At the DFT (r2SCAN) level, a CaAuGa(100) slab (C2/m, No. 12) (t_film = 7.7 Å) shows a mean distance to the nearest neighbour of 2.730 Å, a distance between the film's outermost nuclei of 6.769 Å and a shortest distance between two atoms of 2.571 Å.

At the hybrid DFT (HSE06) level, a neutral Mo vacancy (next to 6 C) in CrMoCN (P-3m1) (32-atom cell, from the pure elements) (remark: doubtful: it includes the strain energy of another functional's geometry) shows a defect formation energy of 4.15 eV.

At the hybrid DFT (HSE06) level, a neutral vacant antimony site (Va_Sb) in La5Ir2Sb (Fmmm, No. 69) (32-atom host supercell) shows a density of states within about 0.4 eV of the Fermi level of 0.739 states/eV per atom.

According to DFT (PBEsol), a Zr5Ru(110) slab (P4/mmm, No. 123) (t_film = 9.2 Å) has a surface energy of 1.70 J/m².

According to r2SCAN+D3(BJ), the (11-20) surface of ZnGaAsS (R3m) (5.9 Å film) has a surface energy of 0.79 J/m².

At the DFT (r2SCAN) level, a (001) thin film of VPt3 (~9 Å thick ({0001} of the parent hexagonal lattice)) (remark: doubtful) shows a work function of 5.31 eV.

According to DFT (PBEsol), neutral antisite zinc on the bismuth sublattice (Zn_Bi) in Pd6ZnBi (P4/mmm, No. 123) (pure-element reservoirs, 32-atom supercell) has a defect formation energy of 0.33 eV.

At the hybrid DFT (HSE06) level, copper-site palladium (Pd_Cu) in CoAuCuSn3 (P-3m1, No. 164) (1-in-6 replacement) (remark: doubtful: it includes the strain energy of another functional's geometry) shows a substitution energy of -1.11 eV.

At the DFT (PBEsol) level, Sc4N2Se3 (C2/m, No. 12) (remark: doubtful) shows a hole mass (harmonic mean over directions) of 0.675 m_e.

According to WC, lead-site sodium (Na_Pb) in rock-salt lead selenide (1-in-16 replacement) has a theoretical gap between filled and empty levels of 0.000 eV.

According to DFT (r2SCAN), a neutral vacant silicon site (Va_Si) (3-fold site) in Sc3Cu4Si4 (C2/m, No. 12) (pure-element reservoirs, 33-atom supercell) has a defect formation energy of 2.96 eV.

At the DFT (PBEsol) level, HMgOF (Pmn2_1, No. 31) shows a mean electron mass of 0.46 electron masses.

At the HSE06+D3 level, a 2D slab of VPt3S4Se4 (Pm, No. 6) (1-layer) shows a mean distance to the nearest neighbour of 2.395 Å, a height between the outermost atoms of 3.119 Å, a lattice constant a of 3.554 Å and a lattice constant b of 11.97 Å.

At the DFT (PBEsol) level, the (101) surface of Sc2ZrCo3 (P4/mmm) (11.8 Å film) shows a surface energy of 2.23 J/m².

At the DFT (PBEsol) level, RhNi5Cu6 (P2/m, No. 10) shows a density of states within about 0.4 eV of the Fermi level of 1.478 states/eV per atom, a spin polarisation near the Fermi level of -13.40 %, a shear modulus (Hill average) of 69.03 GPa, a Young's modulus (Hill average) of 185.9 GPa, a largest spin moment on one atom of 0.252 μB and a Poisson's ratio (Hill average) of 0.347.

At the r2SCAN+D3(BJ) level, a neutral vacant sulfur site (Va_S) (site 5 of 5) in Hf2Zr2TaS10 (P-3m1, No. 164) (pure-element reservoirs, 45-atom supercell) shows a defect formation energy of 4.55 eV.

At the HSE12s level, an AuZn5(010) slab (P2_1/m, No. 11) (t_film = 16.0 Å) shows a density of states within about 0.2 eV of the Fermi level of 0.256 states/eV per atom.

According to CAM-B3LYP, Zn substituting for Mg (next to 3 Se and 1 Te) in Mg2Cd4Se3Te3 (Cm) (1 in 6) has a theoretical widest gap near the Fermi level of 3.772 eV and a theoretical gap between filled and empty levels of 3.772 eV.

According to DFT (PBEsol), a MgPdAu6(100) slab (I4/mmm, No. 139) (t_film = 4.0 Å) has a surface energy of 1.33 J/m².

According to MS0, a neutral interstitial hydrogen atom (H_i) in SrCa2CuF8 (P-1, No. 2) (pure-element reservoirs, 36-atom supercell) (remark: doubtful: it includes the strain energy of another functional's geometry) has a defect formation energy of 0.88 eV.

According to DFT (r2SCAN), a neutral iridium interstitial (Ir_i) in Sr2IrCu3Ga4 (P-4m2, No. 115) (30-atom host supercell) has a largest shift of a host atom of 2.666 Å.

At the DFT (r2SCAN) level, the (100) surface of Fe2PdNi2 (P4/mbm) (10.1 Å film) (remark: doubtful: it includes the strain energy of another functional's geometry) shows a surface energy of 2.07 J/m².

According to DFT (PBEsol), a (10-10) film of Mg5Cu (about 9 Å thick ({11-20} on the underlying hexagonal axes)) has a work function of 3.51 eV.

According to DFT (LDA), indium-site zinc (Zn_In) (site 4 of 5) in In5AlAs3Sb3 (Pm, No. 6) (1-in-10 replacement) (remark: doubtful: it includes the strain energy of another functional's geometry) has a substitution energy of 0.41 eV.